Simulation summary

| Compound | Space group | System | Method | Remark | Average electron effective mass [m₀] |
|---|---|---|---|---|---|
| trigonal Se | P3221 | - | r2SCAN+D3(BJ) | doubtful: it relaxed to a cell whose proportions differ from the given one's by over 8% | 0.22 |
| In4Ga4P5As3 | Cm | - | DFT (PBE) | doubtful: the gap is so narrow that the bands may be inverted | 0.03 |
| orthorhombic HfZrPbBaO6 | Pmm2, no. 25 | on the lattice of BaPbZrTiO6 | DFT (r2SCAN) | - | 0.58 |
| monoclinic PtHfS4 | P2/m, no. 10 | - | PBE+D3(BJ) | - | 0.44 |
| trigonal ordered Sc0.25Ga0.25Al0.5N | P3m1, no. 156 | - | WC | doubtful | 0.27 |
| monoclinic Ga2InBN4 | Pm, no. 6 | - | LAK | - | 0.20 |
| orthorhombic NbAlO4 | Imm2, no. 44 | +2% biaxial strain in the (001) plane | DFT (LDA) | doubtful | 2.82 |
| ZrSSe | - | isolated sheet, +1.6% biaxial strain in its plane | WC+SOC | - | 0.46 |